Simulation summary

According to GGA-PBEsol, a Sn substitutional on Ti (Sn_Ti) in ZrTiCN (R3m, #160) (14.3% Sn substitution) has an electronic density of states near the Fermi level (within about 0.4 eV) of 0.292 states/eV per atom.
According to optB88-vdW, a Sb substitutional on Sn (Sb_Sn) in α-SnO (substitution level 1/16) has an electronic density of states near the Fermi level (within about 0.4 eV) of 0.068 states/eV per atom.
At the TPSS level, a Br substitutional on S (Br_S) in Bi2Pt3S2 (I2_13, #199) (substitution level 1/8) shows an electronic density of states near the Fermi level (within about 0.4 eV) of 0.256 states/eV per atom.
According to r²SCAN, B substituting for C (next to 3 Nb and 3 Ti) in TiNb3Al2C2 (P3m1) (1 in 8) has an electronic density of states near the Fermi level (within about 0.4 eV) of 0.334 states/eV per atom.
According to PW91, a neutral In-on-Ag antisite defect (In_Ag) in InAg4Y (F-43m, #216) (24-site supercell) (remark: doubtful) has an electronic density of states near the Fermi level (within about 0.4 eV) of 0.286 states/eV per atom.
According to rev-vdW-DF2, an In substitutional on Nb (In_Nb) in MoNbS2Se2 (P-6m2, #187) (substitution level 1/4) has an electronic density of states near the Fermi level (within about 0.4 eV) of 0.336 states/eV per atom.
According to GGA-PBEsol, a Pd substitutional on Ni (Pd_Ni) in NiPtSi (Imm2, #44) (+3% (110) epitaxial strain, dopant fraction 1/8) has an electronic density of states near the Fermi level (within about 0.4 eV) of 0.423 states/eV per atom.
According to GGA-PBEsol, I substituting for Se (site 2 of 2) in As4SeS (P3m1) (1 in 6) (remark: doubtful) has an electronic density of states near the Fermi level (within about 0.4 eV) of 0.339 states/eV per atom.
According to GFN1-xTB (tight binding), a neutral Si vacancy defect (v_Si) (site 2 of 4) in SnSi4Ge5 (Cm, #8) (30-site supercell) has an electronic density of states near the Fermi level (within about 0.4 eV) of 0.355 states/eV per atom.
At the GGA-PBE level, a neutral Al vacancy (site 5 of 5) in GaAl5PAs5 (P3m1) (36-atom cell) shows an electronic density of states near the Fermi level (within about 0.4 eV) of 0.354 states/eV per atom.
At the GGA-PBE level, VHfO4 (Cmmm, #65) shows an electronic density of states near the Fermi level (within about 0.4 eV) of 0.424 states/eV per atom, a degree of spin polarisation around EF of 98.55 % and a largest local spin magnetic moment μ_spin of 0.836 μ_B.
At the r²SCAN level, a neutral Co vacancy defect (v_Co) (site 2 of 2) in Co6NbTa (P-6m2, #187) (24-site supercell) shows an electronic density of states near the Fermi level (within about 0.4 eV) of 0.962 states/eV per atom.
According to r2SCAN+rVV10, a neutral O vacancy defect (v_O) (site 1 of 4) in IrRuW2O8 (Cmm2, #35) (24-site supercell) (remark: doubtful) has an electronic density of states near the Fermi level (within about 0.4 eV) of 0.355 states/eV per atom.
According to GGA-PBEsol, Ni3Cu3Sn2 (Pmm2) has an electronic density of states near the Fermi level (within about 0.4 eV) of 0.523 states/eV per atom.
According to revTPSS, Sn substituting for In in InBSb2 (P-4m2) (1 in 8) has an electronic density of states near the Fermi level (within about 0.4 eV) of 0.199 states/eV per atom.
At the DFT-LDA level, Si4GeC3 (P3m1, #156) shows an electronic density of states near the Fermi level (within about 0.4 eV) of 0.218 states/eV per atom.